First-principles data

the reaction Mo(NH)F2* → MoF2* + NH* on Mo/N-terminated β-Mo2N(001) was studied in optB88-vdW//rev-vdW-DF2 (remark: this method puts whole depositions too far uphill), where its reaction energy with each species adsorbed separately equals 0.06 eV.
the reaction CH2C* → CHC* + H* on Hf/N-terminated HfN(100) was studied in RPBE//rev-vdW-DF2 (remark: not checked against measurements; the program warned about an electronic state), where its reaction energy with each species adsorbed separately equals -0.42 eV.
The reaction Ge2H6 → GeH2(GeH3)* + H* (opening one of the surface's Si-O bonds) on dried amorphous SiO2, with strained, exposed Si and 1.4 free OH per nm² (1.45 nm² cell) was studied in rev-vdW-DF2//r2SCAN+rVV10 (remark: not checked against measurements; one patch of a glass that a learned potential made; the slab has a lower form), where its E(adsorbed products) − E(separated reactants) equals -0.95 eV.
Within optB88-vdW//rev-vdW-DF2, the decomposition of surface-bound CHCHC(O)CHCHC to surface-bound CCHCHC(O)CHC and hydrogen adatom on Mo(110) (remark: not checked against measurements) is found to have a reaction energy with each species adsorbed separately of -0.21 eV.
The reaction N-H* + MoCp2H2 → N-MoH2(C5H5)* + CpH (MoCp2H2 = bis(cyclopentadienyl)dihydridomolybdenum) on AlN(0001) with 3/4 ML NH₂ and 1/4 ML NH₃ on the top-layer Al atoms (cell footprint 1.00 nm²) was studied in rev-vdW-DF2//r2SCAN+rVV10 (remark: not checked against measurements; other bonds change too; the polar slab has an unscreened field), where its E(separated products) − E(separated reactants) equals 1.05 eV.
Within optB88-vdW//rev-vdW-DF2, the formation of Co(CO)₂(NO)* and CO* from Co(CO)₃(NO)* on the Si-terminated (111) face of CoSi₂ precoated with silicon at 16.1 at./nm² (1.12 nm² of surface per periodic cell) (remark: this method puts whole depositions too far uphill) is found to have a reaction energy with each species adsorbed separately of 0.62 eV.
Within rev-vdW-DF2, the reaction RuCl₂(CO)₃* + Al* → RuCl(CO)₃* + AlCl* on the Ru(0001) surface (remark: this method puts whole depositions too far uphill) is found to have a reaction energy with each species adsorbed separately of -0.99 eV.
The reaction SiH2Cl* + H* → SiH2* + HCl(g) (elimination from an adsorbed fragment; the group's Cl leaves with the other site's H, and its Si atom bonds to that site) at neighbouring atoms of two dimers in one row (Si-SiH2Cl and Si-H) on otherwise H-terminated Si(001)-(2×1) (cell cross-section 2.36 nm² parallel to the surface) was studied in rev-vdW-DF2//r2SCAN+rVV10 (remark: not checked against measurements), where its reaction energy ΔE_r to the isolated products equals 1.91 eV, its E_rxn, adsorbed final state, no desorption equals 1.71 eV and its energy cost of desorbing the gaseous product from the surface equals 0.19 eV.
Within rev-vdW-DF2, the decomposition of adsorbed PF₂ to adsorbed PF and adsorbed F on the silicon-terminated (101̄1) face of hexagonal MoSi₂ (remark: not checked against measurements; the surface itself rearranges) is found to have a reaction energy with each species adsorbed separately of -0.39 eV.
Within PBE0-D3(BJ) on r2SCAN+rVV10 geometries, the reaction Si-H + HF → Si-F + H2 of one molecule with one Si-H bond in hydrogenated amorphous silicon, with 10% H (modelled as H12Si108) (at one 1.49 Å bond picked for a low transition state, with the attacked Si bonded to H at 1.49, H at 1.49, Si at 2.30 and Si at 2.30 Å, and the leaving H to Si at 1.49 Å, the 1st of 2 such) (remark: the same calculation in r2SCAN+rVV10 missed its lab check on reaction energies; a learned potential made the glass; some cells of the glass have a lower form) is found to have a net reaction energy (zero at infinitely separated molecule and glass, byproduct evolved as free gas, exothermic negative) of -0.78 eV.
the reaction TaI3* → TaI2* + I* on Al-terminated Al3Ta(110) was studied in r2SCAN+rVV10//rev-vdW-DF2 (remark: this method puts whole depositions too far uphill), where its reaction energy with each species adsorbed separately equals 0.00 eV.
Within r2SCAN+rVV10//rev-vdW-DF2, the reaction Ti(N(CH3)2)* + H* → Ti* + HN(CH3)2* on Si-terminated TiSi(210) (axes b < c < a) (remark: this method puts whole depositions too far uphill) is found to have a reaction energy with each species adsorbed separately of 0.51 eV.
Within RPBE//rev-vdW-DF2, HCO* → CO* + H* on the N-terminated ε-TaN(101̄1) surface (remark: not checked against measurements) is found to have a reaction energy with each species adsorbed separately of 0.52 eV.
The etch step F2(g) → F (on 1 Hf) + F (on 2 Hf) (F2 breaking its F-F bond) on clean m-HfO₂(1̄11) (simulation cell with a 1.31 nm² cross-section parallel to the surface) was studied in RPBE//r2SCAN+rVV10 (remark: not checked against measurements; other bonds change too), where its reaction energy ΔE_r from the isolated reactants to the product equals -2.48 eV.
The reaction N-H* + BCl3 → N-BCl2* + HCl on amorphous Si₃N₄ surface with 4.3 NH₂ nm⁻² and 4.3 NH nm⁻² (cell footprint 1.16 nm²) was studied in HSE06-D3(BJ)//r2SCAN+rVV10 (remark: not checked against measurements; its edge-sharing tetrahedra may be unusually reactive; one patch of a glass that a learned potential made; the slab has a lower form), where its E(separated products) − E(separated reactants) equals -0.67 eV.
Within RPBE//r2SCAN+rVV10, the etch step HCl(g) → Cl (on 1 Al) + H (on 1 O) (HCl splitting its H-Cl bond, starting over Al and O) on bare (0001) face of alpha-phase Al₂O₃ (simulation cell with a 1.37 nm² cross-section parallel to the surface) (remark: not checked against measurements) is found to have a reaction energy ΔE_r from the isolated reactants to the product of -1.81 eV.